Calculated properties

crystal  space group  method  electron effective mass [m_e]
NaB15  I212121  DFT (r2SCAN)  0.62
GdSBr  P21/c, No. 14  r2SCAN+rVV10  6.30
K2Pd3Te4 (potassium palladium telluride)  Fmmm, No. 69  r2SCAN+rVV10  0.43
GaTeS3  P21/c, No. 14  r2SCAN+rVV10  0.21
K3Pr2HoSe6  C2/m  r2SCAN+rVV10  0.54
C15H12Ag2N4O6S  P-1, No. 2  r2SCAN+rVV10  7.10
K2LaCeTe4  P2/m  r2SCAN+rVV10  24.00
Sc2SeSBr2  Pmm2, No. 25  r2SCAN+rVV10  1.50
CuSeO3  P21/c, No. 14  r2SCAN+rVV10  21.00
CsRb2CrF6  P-1  r2SCAN+U  7.20
K7O2ICl2  I4/mmm, No. 139  r2SCAN+rVV10  0.55
BaCu2S2 (barium copper sulfide)  Fddd, No. 70  DFT (r2SCAN)  0.67
C4H4Al2Br6N2  P21/c, No. 14  r2SCAN+rVV10  17.00
PrNdPm2N4 (praseodymium neodymium promethium nitride)  P2/m, No. 10  DFT (r2SCAN)  0.12
Na2OHI  P21/m, No. 11  DFT (r2SCAN)  0.35
SrYCuSe3 (strontium yttrium copper selenide)  Pnma, No. 62  DFT (r2SCAN)  0.62
InGaUBr6 (indium gallium uranium bromide)  P-31c, No. 163  r2SCAN+U  23.00
C18H24CuN2O12  P-1, No. 2  r2SCAN+rVV10  5.30
BPS4  P222  r2SCAN+rVV10  3.00
Er2Ba3O5F2  I4/mmm, No. 139  DFT (r2SCAN)  0.55
ordered Hf0.5Ti0.5O2  I-4m2, No. 119  DFT (r2SCAN)  0.94
BaZrSe3 (barium zirconium selenide)  Pm-3m, No. 221  r2SCAN+rVV10  0.24
CsBiCrCl6  C2  r2SCAN+U+rVV10  6.40
Nb10SrSiO19  P63, No. 173  DFT (r2SCAN)  9.40